Computed values

crystal, space group, case, method, remark, result
ScAl, Pm-3m, "vacancy-assisted Mn migration, substituting for Al, as a complex with a vacant Al site", optB86b-vdW on r2SCAN geometries, -, Mn magnetic moment at the saddle point 1.57 μB
Ta2AlC, P63/mmc, interstitial Mn, optB86b-vdW on r2SCAN geometries, -, local magnetic moment on Mn 1.59 μB
platinum (Pt), Fm-3m, Mn substituting for Pt at the unstable stacking fault for 1/6[11-2] slip on (111), r2SCAN meta-GGA, -, magnetic moment of the manganese atom on the lattice site closest to the fault 4.05 μB; magnetic moment of Mn far from the fault 4.01 μB
titanium silicocarbide (Ti3SiC2), P63/mmc, "vacancy-assisted Mn migration, substituting for Si, as a complex with a vacant Si site", optB86b-vdW on r2SCAN geometries, -, "m_Mn, lowest-energy state 2.74 μB"
ruthenium aluminide (RuAl), Pm-3m, "Mn_Al + O_i defect complex, CsCl structure type, 108 lattice sites, pair separation 4.50 Å, no common host nearest neighbours, O with 2 Al and 3 Ru nearest neighbours", r2SCAN meta-GGA, -, local magnetic moment on Mn 3.06 μB; local magnetic moment on O 0.00 μB
vanadium aluminum carbide (V2AlC), P63/mmc, Mn at the Al position (Mn_Al), r2SCAN meta-GGA, -, local magnetic moment on Mn 3.58 μB; defect relaxation volume 1.1 Å3; minimum Mn-V distance 2.74 Å; minimum Mn-Al distance 2.83 Å
Rh, Fm-3m, "Mn-Mn pair (Mn on Rh's site), 108-site supercell, 4.65 Å apart, on lattice sites 4.66 Å apart, sharing 2 host neighbours, antiparallel moments", r2SCAN meta-GGA, "this functional magnetizes the host in some of these cells, perhaps spuriously", local magnetic moment on Mn 3.72 μB
Co, Fm-3m, "Mn-C pair (Mn on Co's site and interstitial C), 108-site supercell, 1.95 Å apart, sharing 4 host neighbours, C beside 5 Co, antiparallel moments", r2SCAN meta-GGA, -, local magnetic moment on Mn 3.19 μB; local magnetic moment on C 0.19 μB
CuAl2, I4/mcm, "Mn-F pair (Mn on Cu's site and interstitial F), θ phase structure, 96-site supercell, 4.59 Å apart, sharing no host neighbours, F beside 2 Al", r2SCAN meta-GGA, the functionals find different magnetic states, local magnetic moment on Mn 2.79 μB; local magnetic moment on F 0.00 μB
trimolybdenum silicide (Mo3Si), Pm-3n, Mn at the Mo position (Mn_Mo), optB86b-vdW on r2SCAN geometries, -, local magnetic moment on Mn 1.10 μB